BLYP predicts that scandium dioxide (C2/m) has a me* of 1.57 m_e. r2SCAN+D4 gives bismuth sulfobromide (Pnma) (in the unit cell of BiSI) a me* of 0.48 m_e. PBEsol predicts that Sr2Ag2Bi2Se3S3 (Pm) has a me* of 0.28 m_e. r2SCAN gives Cd7STe6 (I-4m2) a me* of 0.09 m_e.